DFT results

BEEF-vdW on rescaled rev-vdW-DF2 geometries run on substitutional Ga impurity at a lattice site 1.9 Å beneath the (100) surface of Pd (remark: the same calculation in rev-vdW-DF2 missed its lab check on pure metals) finished: ΔE_sub (Ga from GaH3(g) − 3/2 H2(g), Pd to Pd(s)) = -3.48 eV, E_seg (vs. equivalent site 3.9 Å deep, negative when this site is preferred) = -0.05 eV
transition-state theory on rev-vdW-DF2//r2SCAN+rVV10 (no better than guessing on published processes) run on bare Cu(111) versus β-Si3N4(0001) with 6.0 OH and 6.0 NH per nm², initial uptake of HfCl4 after the inhibitor acetic acid (100 Pa; a layer with a one-molecule gap in each cell wherever it stays), precursor at 10 Pa (remark: this method missed its lab check on sticking probabilities; first steps on ideal surfaces, not a film's selectivity; the limits are for a further step that takes 1 s or no time; the slab has a lower form; this approach missed its lab check on selectivity; uptake on Cu(111) is rough; uptake on hydroxylated Si3N4 may be too low) finished: lower limit of log10(uptake rate on Cu(111) / uptake rate on hydroxylated Si3N4) at 150 °C = 0.0, lower limit of log10(uptake rate on Cu(111) / uptake rate on hydroxylated Si3N4) at 350 °C = -3.3, log₁₀ of uptake rate on Cu(111) over hydroxylated Si3N4 (upper limit, 150 °C) = 9.2, log₁₀ of uptake rate on Cu(111) over hydroxylated Si3N4 (upper limit, 350 °C) = 7.7
optB88-vdW//rev-vdW-DF2 run on AlCl4(ads) → AlCl3(ads) + Cl(ads) on Al-terminated Al3Ta(110) (remark: the same calculation in rev-vdW-DF2 missed its lab check) finished: ETS − EIS, with the adsorbed reactant as initial state = 0.05 eV
DFT-r2SCAN run on HfO2 (space group Pca2_1), Ti-C pair (Ti_Hf–C_O), minimum-energy configuration at every charge state (remark: the pair may not be bound; not checked against measurements) finished: relaxation volume in charge state -3 with the Fermi level at the valence band maximum = 10.8 Å3, Ω_rel for q = -3 with EF at the conduction-band minimum = 5.4 Å3
HSE06 on r2SCAN+rVV10 geometries run on polar o-phase of Hf0.5Zr0.5O2 (Pca2_1) with Si substituting 3.12% of the cations and 1.56% of the O sites left vacant without charge compensation, 0 GPa, one Zr16Hf15SiO63 quasirandom supercell, spatially uniform +P to −P switching, cross-plane oxygen motion through Pbcm finished: theoretical band gap Eg (at the transition state) = 3.83 eV
harmonic transition-state theory on RPBE//rev-vdW-DF2 run on MoOCl* dissociation to MoCl* + O* over the hexagonal MoSi2(10-11) surface with Si termination finished: log10 kf(200 °C) in s⁻¹ = 12.4, log10 kf(300 °C) in s⁻¹ = 12.6, log10 kf(400 °C) in s⁻¹ = 12.7, log10 of the reverse rate coefficient in s⁻¹ per surface site at 300 °C, for unit coverages of the reacting species = 8.2
PBEsol ΔSCF on r2SCAN+rVV10 geometries run on bare α-Al2O3(0001), O atom (bonded to Mo, and to Al of the surface) of intact adsorbed MoOCl4, coverage 0.73 per nm² (remark: not checked against measurements; partly dissociated, with a bond stretched by over 18%; a bond of the surface opens; less sure, as electrons probably drifted into a level that the hole pulls down) finished: O 1s core-electron binding energy shift (ΔCEBE) relative to O bound to Mo in an isolated MoOCl4 molecule = -1.80 eV
r2SCAN+rVV10 run on methylated a-SiO2 slab modeling SiOCH, bearing 2.8 Si-CH3 groups and 1.4 OH groups per nm², reaction Ru(tmm)(CO)3 → Ru(tmm)(CO)2* + CO (Ru(tmm)(CO)3 = tricarbonyl(trimethylenemethane)ruthenium), cell footprint 1.45 nm² (remark: not checked against measurements; one patch of a glass that a learned potential made; the slab may have a lower form) finished: energy change of reaction from isolated reactants to adsorbed products = 0.80 eV, E(separated products) − E(separated reactants) = 1.17 eV, energy of desorption of the volatile product = 0.38 eV
r2SCAN+rVV10 run on SiH2Cl2 on TiN(111) covered by a full layer of O at the positions the next N atoms would take, adsorbed as the whole molecule, 1.08 per square nanometre (remark: an idealized termination) finished: net charge of the adsorbed species by Bader partitioning = 0.02 e, work function change upon adsorption = -0.14 eV
a mean-field microkinetic model on rev-vdW-DF2 (worse than guessing on published processes) run on thermal ALD of Mo on Mo(321) from MoH2Cp2, then N2H4, doses: 10 Pa for 2 s then 100 Pa for 10 s, with 5 s purges (remark: this model missed its lab check; every site acts as a step edge in the model; the precursor already loosens a ligand as it lands; the model has no sink for the precursor's carbon, so any that stays limits growth; saturation is unsure, as dense layers rebuild the surface; no growth of Mo, with solid C favoured; that may be false, as this functional puts deposition too far uphill) finished: net Mo GPC at 100 °C = 0.00 atoms/nm², net Mo GPC at 200 °C = 0.00 atoms/nm², net Mo GPC at 300 °C = 0.027 atoms/nm²
DFT-r2SCAN run on amorphous InGaZnO4 of low density (5.24 g/cm³), O atom (bonded to 1 In, 1 Ga and 1 Zn; 3.48 Å from the defect) at interstitial H (charge -1; as a hydroxyl; nearest metals Ga at 2.5 Å, Ga at 2.7 Å, In at 2.7 Å, Ga at 3.3 Å and Zn at 3.3 Å) (remark: not checked against measurements; a learned potential made the glass; metals trap two of the electrons, and in HSE06 such forms are almost never as stable as charge +1; includes a lasting rearrangement of the glass; without the cell's charged background, about 0.2 eV higher per unit of positive charge; with the core hole its sign may differ) finished: O 1s XPS binding energy shift (initial-state approximation) referenced to the mean of all O sites in the defect-free film = -0.16 eV, change in the atom's initial-state O 1s binding energy on introducing the defect = 0.09 eV
r2SCAN+rVV10 run on 180° domain wall on the (010) plane of Pca2_1 ZrO2, no reversal of the tetragonal pattern, polar layers displaced by half a cell, a strained 0% and b strained -1.5% in the plane normal to the polar axis (remark: not checked against measurements) finished: wall energy = 316.5 mJ/m², Em of the whole wall for one step, with O retained in its cation tetrahedron = 55.3 mJ/m², critical electric field for barrier-free sideways motion of the whole domain boundary at 0 K, with no O leaving its cation tetrahedron = 3.0 MV/cm, ΔP across the wall (O staying in its cation tetrahedron) = 113.4 μC/cm2, expansion normal to the domain wall = 10 pm
transition-state theory on ωB97M-V//r2SCAN+rVV10 run on Cu2O(100) with 5.6 bridging OH per nm² (a model of copper's native oxide), H2O adsorbed on a full inhibitor layer of butanethiol (bound by BuSH + OH* → C4H9S* + H2O; 5.6 per nm²), 1.43 nm² cell, gas at 10 Pa (remark: r2SCAN+rVV10 missed its lab check on layers' densities and losses) finished: log10 of the equilibrium fractional coverage of the molecular (non-dissociated) precursor state at 250 °C, ignoring its reactions = -8.0
RPBE//r2SCAN+rVV10 run on H-Si(100) surface (2×1, 1 H on each dimer atom), etch step (*Si)2(*SiH)Si(OCH3) + H2O(g) → (*Si)2Si(OCH3)(OH) + *SiH2 (H2O breaking the Si-Si dimer bond), computational cell spanning 1.18 nm² in the surface plane (remark: r2SCAN+rVV10 missed its lab check on barriers) finished: activation energy from the adsorbed state = 1.58 eV, transition-state energy minus the sum of the isolated reactant energies = 1.58 eV, energy barrier for the reverse reaction = 1.92 eV
transition-state theory on r2SCAN+rVV10 (no better than guessing on published processes) run on bare Ru(0001) as against amorphous SiO2 with 4.1 × 10¹⁴ OH/cm², initial uptake of (2,4-dimethylpentadienyl)(ethylcyclopentadienyl)ruthenium after the inhibitor acetic acid (100 Pa; a layer with a one-molecule gap in each cell wherever it stays), precursor pressure at the surface 10 Pa (remark: this method missed its lab check on sticking probabilities; first steps on ideal surfaces, not a film's selectivity; one patch of a glass that a learned potential made; the slab has a lower form; this approach missed its lab check on selectivity; uptake on Ru(0001) is rough; uptake on SiO2 may be too low) finished: log10 of the uptake rate ratio of Ru(0001) to SiO2 at 150 °C = -3.0, log10 of the uptake rate ratio of Ru(0001) to SiO2 at 250 °C = -2.4
LAK on r2SCAN geometries run on a-InGaZnO (In:Ga:Zn = 2:1:1), O atom (bonded to 3 In and 1 Zn at 2.00 to 2.31 Å), quenched, defect-free, sample ID 2 (remark: such values missed their lab check; a learned potential made the glass) finished: ¹⁷O quadrupole coupling constant (C_Q) = -1.63 MHz